Al₂C₂NNb₅ (R-3m, #166) was studied in PET-OMat-S (machine-learned potential), where its K0 equals 183 GPa.
MgCu2In2S5 (P1) (P1 order) was studied in PET-OMat-S (machine-learned potential), where its K0 equals 60 GPa.
HfSe₄Te (C2/m, #12) was studied in rev-vdW-DF2, where its K0 equals 32 GPa.
InLu₅Ru₄ (P4/mmm, #123) was studied in PET-OMat-S (machine-learned potential), where its K0 equals 101 GPa.
Within MACE-MPA-0 (machine-learned potential), Y4SeTe2 (R-3m) is found to have a K0 of 53 GPa.
Within PBEsol, TiNi2Zn3 (P4/mmm) is found to have a K0 of 150 GPa.
Within PBEsol, Sr2In (P-62m) is found to have a K0 of 23 GPa.
BiBr₆CdRb (P312, #149) (cell parameters taken from CsCdBiBr₆) was studied in r2SCAN, where its K0 equals 9 GPa.
Within r2SCAN, Co₄Ti₅W (P4/mmm, #123) is found to have a K0 of 191 GPa.
Within PET-OMat-S (machine-learned potential), Be₂Cd₃Se₂Te₃ (R3m, #160) is found to have a K0 of 44 GPa.
Ir₂Sn (Pnma, #62) was studied in SevenNet-0 (machine-learned potential), where its K0 equals 206 GPa.
NbMoCr2C2 (Pm) was studied in PBEsol, where its K0 equals 282 GPa.
NbTaInC (P-3m1) was studied in HSE06, where its K0 equals 183 GPa.
BaGaPd₂ (Pmmn, #59) was studied in SevenNet-l3i5 (machine-learned potential), where its K0 equals 51 GPa.
Cu₂I₆Te (R-3, #148) was studied in r2SCAN+D3(BJ), where its K0 equals 16 GPa.
B4P3Sb (Amm2) was studied in GFN1-xTB (tight binding), where its K0 equals 149 GPa.
Within MACE-MPA-0 (machine-learned potential), Cd₂S₃SeZn₂ (Pmm2, #25) is found to have a K0 of 55 GPa.
Ge₆HfNi₆ (P6/mmm, #191) was studied in r2SCAN, where its K0 equals 168 GPa.
Within PET-OMat-S (machine-learned potential), HfO₄V (C2/m, #12) is found to have a K0 of 152 GPa.
Co₃Ni₄ (C2/m, #12) was studied in PET-OMat-S (machine-learned potential), where its K0 equals 186 GPa.
Co2Pt2NiAl (C2/m) was studied in EAM (force field), where its K0 equals 183 GPa.
Within PET-MAD-S 1.6 (machine-learned potential), O₅PW (C2/c, #15) (remark: doubtful: it relaxed to a cell whose proportions differ from the given one's by over 8%) is found to have a K0 of 76 GPa.
Within r2SCAN, Cu₅Fe (Cmmm, #65) is found to have a K0 of 159 GPa.
Cu₂HgPbS₄ (I-42m, #121) was studied in PET-MAD-S 1.6 (machine-learned potential), where its K0 equals 65 GPa.